At the r2SCAN with HSE06 band edges level, vanadium (V, which isn't a vacancy) on Zr's site in ZrO2 in P42/nmc (remark: less sure for a partly filled d or f shell; the host's gap may be too narrow; this method missed its lab check) shows a double acceptor level (1-/2-) above Ev of 4.90 eV and a double acceptor level (1-/2-) below Ec of 0.81 eV.

At the dielectric-dependent range-separated hybrid r2SCAN level, Ti_Mo–H_ad defect pair in a free-standing trigonal-prismatic (2H) MoTe2 monolayer (remark: the same atoms are lower as another defect; such values missed their lab check) shows a donor level (1+/0) above Ev of 0.17 eV, a donor ionization energy (1+/0) of 1.74 eV, a vacuum-referenced (+1/0) charge transition level of -5.23 eV, an acceptor ionization energy (0/1-) of 0.83 eV, an acceptor level (0/1-) below Ec of 1.07 eV and a vacuum-referenced (0/-1) charge transition level of -4.57 eV.

At the r2SCAN with HSE06 band edges level, the manganese interstitial in rutile titanium(IV) oxide (remark: a lower state may be missing; less sure for a partly filled d or f shell; the host's gap is unsure) shows a transition level (4+/3+) above Ev of 2.32 eV, a transition level (4+/3+) below Ec of 1.06 eV, a triple donor level (3+/2+) above Ev of 2.71 eV, a triple donor level (3+/2+) below Ec of 0.67 eV, a double donor level (2+/1+) above Ev of 3.16 eV and a double donor level (2+/1+) below Ec of 0.22 eV.

According to HSE06, Ge-for-Mo substitution in a freestanding 2H-phase MoSe2 monolayer (remark: such values missed their lab check) has a donor level (1+/0) above Ev of 0.26 eV, a donor ionization energy (1+/0) of 1.72 eV, a vacuum-referenced (+1/0) charge transition level of -5.47 eV, an acceptor ionization energy (0/1-) of 1.00 eV, an acceptor level (0/1-) below Ec of 0.97 eV and a vacuum-referenced (0/-1) charge transition level of -4.72 eV.

At the dielectric-dependent range-separated hybrid r2SCAN level, Au_ad on free-standing puckered single-layer GeS (remark: such values missed their lab check) shows a donor level (1+/0) above Ev of 1.61 eV, a donor ionization energy (1+/0) of 1.85 eV, a vacuum-referenced (+1/0) charge transition level of -4.53 eV, an acceptor ionization energy (0/1-) of 2.08 eV, an acceptor level (0/1-) below Ec of 1.38 eV and a vacuum-referenced (0/-1) charge transition level of -4.06 eV.

At the DD-RSH-CAM level, O on Se's site in alpha-GeSe in Pnma (remark: a charge may not be stable) shows a transition level (0/2-) above Ev of 1.28 eV and a transition level (0/2-) below Ec of 0.02 eV.

According to HISS, a native oxygen interstitial in indium gallium zinc oxide in #10 (with its cations ordered, net spin 1 μB at charge +1 and 0 μB at charge 0) (remark: this method missed its lab check) has a donor level (1+/0) above Ev of 1.22 eV and a donor ionization energy (1+/0) of 2.83 eV.

According to HSE06, interstitial O in amorphous In-Ga-Zn-O with an In:Ga:Zn atomic ratio of 1:3:2 (at a site where it rests at charge 0 as a peroxide ion, with O bonded to Ga at 1.87 Å, Zn at 2.03 Å, and O bonded to Zn at 2.13 Å, In at 2.20 Å) (remark: a learned potential made the glass; not checked against measurements, and a related check on crystals missed; one site in one model; includes a lasting rearrangement of the glass) has a transition level (0/2-) above Ev of 1.76 eV.

At the HSE06 level, Al on La's site in hexagonal La2O3 in P-3m1 (in its lowest form at each charge) (remark: not checked against measurements) shows a donor level (1+/0) above Ev of 0.70 eV, a linear pressure coefficient of ε(+1/0) − E_VBM of 0 meV/GPa and a pressure coefficient of EC − ε(+1/0) of 5 meV/GPa.

According to HSE06, the tantalum interstitial in lead zirconate titanate 50/50 in #160 (remark: a lower state may be missing; the guest may have taken a host atom's site; spin-orbit coupling matters here, and is left out; less sure for a partly filled d or f shell; the host's gap is unsure; this method missed its lab check) has a transition level (4+/3+) above Ev of 3.18 eV and a transition level (4+/3+) below Ec of 0.75 eV.

According to G0W0 from r2SCAN + r2SCAN relaxation energies, interstitial Cu in bixbyite In2O3 in Ia-3 (remark: a lower state may be missing; less sure for a partly filled d or f shell; the host's gap may be too narrow; not converged with the cell's size; not checked against measurements) has a double donor level (2+/1+) above Ev of 1.50 eV.

At the r2SCAN with HSE06 band edges level, boron on the oxygen site in rutile germanium(IV) oxide (remark: an unsure finite-size correction; a charge may not be stable; the host's gap may be too narrow; the carriers probably lie mostly on the host's atoms) shows a transition level (5+/4+) above Ev of 1.79 eV, a transition level (5+/4+) below Ec of 1.97 eV, a transition level (4+/3+) above Ev of 1.93 eV and a transition level (4+/3+) below Ec of 1.83 eV.

According to HSE06, carbon on the sulfur site in CdI2-type hafnium(IV) sulfide has a transition level (0/2-) above Ev of 0.81 eV and a transition level (0/2-) below Ec of 1.03 eV.

According to r2SCAN with HSE06 band edges, substitutional beryllium in c-elemental silicon (remark: may be too deep; only probably shallow) has an acceptor ionization energy (0/1-) of 0.20 eV and an acceptor level (0/1-) below Ec of 0.94 eV. Measurements on Si (Fd-3m) find a defect level above the valence band of 0.42 eV (for Be, acceptor).

According to r2SCAN+rVV10, Br on Se's site in free-standing monolayer GaSe (remark: such values missed their lab check) has a donor level (1+/0) above Ev of 1.66 eV, a donor ionization energy (1+/0) of 0.93 eV, a vacuum-referenced (+1/0) charge transition level of -4.43 eV, an acceptor ionization energy (0/1-) of 1.92 eV, an acceptor level (0/1-) below Ec of 0.67 eV and a vacuum-referenced (0/-1) charge transition level of -4.16 eV.

At the r2SCAN+rVV10 with HSE06 band edges + a polaron self-interaction correction level, beryllium on the boron site in hexagonal boron nitride (remark: may be too deep; the host's gap may be too narrow; this method missed its lab check) shows an acceptor ionization energy (0/1-) of 1.24 eV and an acceptor level (0/1-) below Ec of 4.27 eV. Experiment gives BN (cubic, F-43m) a defect level above the valence band of 0.23 eV (single crystal, for Be, 298 to 873 K, acceptor, activation energy from resistance slope, resistance vs temperature).

At the HSE06 level, C interstitial within a freestanding 1T-PtSe2 monolayer (remark: the same atoms are lower as another defect; such values missed their lab check) shows a donor level (1+/0) above Ev of 0.50 eV, a donor ionization energy (1+/0) of 1.48 eV, a vacuum-referenced (+1/0) charge transition level of -5.63 eV, an acceptor ionization energy (0/1-) of 1.50 eV, an acceptor level (0/1-) below Ec of 0.48 eV and a vacuum-referenced (0/-1) charge transition level of -4.63 eV.

According to HSE06, tin on the arsenic site in In3AlAs4 in #215 (an ordered alloy) (remark: spin-orbit coupling matters here, and is left out; not checked against measurements) has an acceptor ionization energy (0/1-) of 0.51 eV and an acceptor level (0/1-) below Ec of 0.53 eV.

At the HSE06 level, Ga-for-Se substitution in a freestanding 2H-phase WSe2 monolayer (remark: such values missed their lab check) shows a double acceptor level (1-/2-) above Ev of 2.57 eV, a double acceptor level (1-/2-) below Ec of -0.49 eV and a vacuum-referenced (-1/-2) charge transition level of -2.90 eV.

At the HSE06 level, La on Ge's site in zinc-blende GeSi in F-43m (remark: not converged with the cell's size; less sure for a partly filled d or f shell; a charge may not be stable; not checked against measurements) shows a donor level (1+/0) above Ev of 0.31 eV, a donor ionization energy (1+/0) of 0.79 eV, an acceptor ionization energy (0/1-) of 0.42 eV and an acceptor level (0/1-) below Ec of 0.67 eV.

According to r2SCAN+rVV10+SOC, Se adatom on a freestanding 2H-MoS2 monolayer (remark: such values missed their lab check) has a donor level (1+/0) above Ev of -0.29 eV, a donor ionization energy (1+/0) of 2.02 eV and a vacuum-referenced (+1/0) charge transition level of -6.41 eV.

According to r2SCAN with HSE06 band edges, C on O's site in rhombohedral YOF in R-3m (remark: a charge may not be stable; the host's gap may be too narrow) has a double donor level (2+/1+) above Ev of 3.23 eV, a double donor level (2+/1+) below Ec of 3.41 eV, a donor level (1+/0) above Ev of 3.44 eV, a donor ionization energy (1+/0) of 3.20 eV, an acceptor ionization energy (0/1-) of 3.56 eV and an acceptor level (0/1-) below Ec of 3.08 eV.

At the HISS level, F on O's site in α-quartz SiO2 in P3221 (net spin 0 μB at charge +1 and 1 μB at charge 0) (remark: one charge is never the lowest (negative U); this method missed its lab check) shows a donor level (1+/0) above Ev of 6.28 eV and a donor ionization energy (1+/0) of 2.69 eV.

According to r2SCAN+rVV10, interstitial C inside the layer in free-standing monolayer 1T-SnS2 (remark: depends on the cell's size; the same atoms are lower as another defect; such values missed their lab check) has a donor level (1+/0) above Ev of 1.40 eV, a donor ionization energy (1+/0) of 0.56 eV, a vacuum-referenced (+1/0) charge transition level of -5.72 eV, an acceptor ionization energy (0/1-) of 2.09 eV, an acceptor level (0/1-) below Ec of -0.13 eV and a vacuum-referenced (0/-1) charge transition level of -5.03 eV.